clean (100)-oriented TiN surface, bis(cyclopentadienyl)nickel adsorbed on a full inhibitor layer of aniline (bound by aniline → C6H6N* + ½ H2; 4.5 per nm²), 1.78 nm² supercell by r2SCAN+rVV10 (remark: its electronic state is in doubt) → minimum C(molecule)–H(inhibitor) distance 2.65 Å, z-position of the precursor Ni relative to the top heavy atom of the undisturbed layer 3.5 Å, adsorbate net charge from Bader analysis 0.01 e
a-HfO2 (6.7 OH/nm²), tetrakis(dimethylamido)hafnium adsorbed on a full inhibitor layer of butyltrihydroxysilane (bound by Si(nBu)(OH)3 + OH* → SiC4H11O3* + H2O; 4.2 per nm²), less one molecule per cell,, lateral cell area 1.19 nm², under 10 Pa of gas by transition-state theory on optB88-vdW//r2SCAN+rVV10 (remark: not checked against measurements; one patch of a glass that a learned potential made; the reference layer relaxed to a lower form; with estimated vibrations) → log10 θeq of the intact molecule at 250 °C, neglecting reactions -4.2
clean ruthenium (0001) surface, tricarbonyl(trimethylenemethane)ruthenium adsorbed on a full inhibitor layer of CF3C2H4SH (bound by CF3C2H4SH → C3H4SF3* + ½ H2; 5.7 per nm²), lateral cell area 1.57 nm², under 10 Pa of gas by transition-state theory on rev-vdW-DF2//r2SCAN+rVV10 (remark: not checked against measurements; with estimated vibrations) → log10 θeq of the intact molecule at 250 °C, neglecting reactions -12.3
tungsten (110) surface with an ordered (2×1) oxygen adlayer in three-fold hollows at half-monolayer coverage, tricarbonyl(trimethylenemethane)ruthenium adsorbed on a full inhibitor layer of aniline (bound by aniline → C6H6N* + ½ H2; 3.5 per nm²), less one molecule per cell,, 1.70 nm² supercell by rev-vdW-DF2//r2SCAN+rVV10 (remark: not checked against measurements) → molecular adsorption energy (negative if bound) -0.82 eV
methylated amorphous SiO2 (a model of SiOCH), with 2.8 Si-CH3 and 1.4 OH per nm², carrying the product of O-H* + WCl5 → O-WCl4* + HCl, reaction WCl4* + H2 → WHCl3* + HCl, 1.45 nm² cell, gas at 10 Pa by transition-state theory on rev-vdW-DF2//r2SCAN+rVV10 (remark: not checked against measurements; one patch of a glass that a learned potential made; the reference surface relaxed to a lower form; the slab may have a lower form) → activation energy of the reaction from the adsorbed state, from the local Arrhenius slope at 250 °C 0.97 eV, log10 of the forward rate constant from the adsorbed state (s⁻¹) at 250 °C -0.3, log10(k_−1/s⁻¹) for the reverse step at 250 °C 9.6, Arrhenius activation energy for product desorption into the gas phase at 250 °C 0.24 eV, log10(k_des/s⁻¹) of the gaseous product at 250 °C 12.4, log10 γ (γ = reaction probability per collision) at 250 °C -12.4
bare Cu(110), reaction Ru(tmm)(CO)3 → Ru(CO)3* + tmm* (Ru(tmm)(CO)3 = tricarbonyl(trimethylenemethane)ruthenium), 1.08 nm² cell, gas at 10 Pa by transition-state theory on r2SCAN+rVV10 (remark: this method missed its lab check on sticking probabilities; a higher saddle may lie on the way; crowded by its periodic images) → log10(k_−1/s⁻¹) for the reverse step at 250 °C 5.2